The band of the antisymmetric N-H stretch of weakly hydrogen-bonded NH2 bonded to Si (7 modes per cell) at the reacting site before the step N-H* + MoCl5 → N-MoCl4* + HCl on β-Si₃N₄(0001) surface terminated with 6.0 NH₂ and 6.0 NH per nm² (1.5 nm² cell) was studied in PBEsol (remark: not checked against measurements), where its I_IR per cell (E ⊥ surface) equals 53 km/mol.
Within rev-vdW-DF2, the band of the symmetric C-H stretch of CH2 bonded to C and N (the higher in wavenumber of 2 such; one mode per cell) at the reacting site after the step O-H* + Hf(NEtMe)4 → O-Hf(NEtMe)3* + HNEtMe on Si(100)-(2×1), with one OH and one H on each dimer, and every OH on the same side of the row (1.2 nm² cell) (remark: not checked against measurements; the product may have lower forms) is found to have an I_IR per cell (E ⊥ surface) of 6.4 km/mol.
Within rev-vdW-DF2, the band of the O-H stretch of OH bonded to two Al (the lower in wavenumber of 2 such; one mode per cell) at the reacting site after the step O-H* + O-HfCl3* → (O)2HfCl2* + HCl (earlier: HfCl4 binds at O-H and loses Cl as HCl) on hydroxylated (0001) surface of α-Al₂O₃ at a bridging OH coverage of 15.3 nm⁻² (1.4 nm² cell) (remark: not checked against measurements; the product may have lower forms) is found to have an I_IR per cell (E ⊥ surface) of 14 km/mol.
The band of the torsion of OH bonded to Si (one mode per cell) at the reacting site after the step Hf-O-H* + ZrCl4 → Hf-O-ZrCl3* + HCl (earlier: HfCl4 binds at O-H and loses Cl as HCl, then H2O replaces the grafted group's Cl with OH, releasing HCl (three times)) on α-cristobalite SiO₂(101) surface with 4.9 single silanol groups per nm² (1.6 nm² cell) was studied in rev-vdW-DF2 (remark: not checked against measurements; the product may have lower forms; less sure, as it couples to atoms that were held), where its I_IR per cell (E ⊥ surface) equals 0.1 km/mol.
Within rev-vdW-DF2, the band of the O-H stretch of hydrogen-bonded OH bonded to two Hf (the higher in wavenumber of 2 such; one mode per cell) on amorphous HfO₂ with 6.7 OH/nm² (1.2 nm² cell) (remark: not checked against measurements; one small patch, and a learned potential made the glass) is found to have an I_IR per cell (E ⊥ surface) of 9.4 km/mol.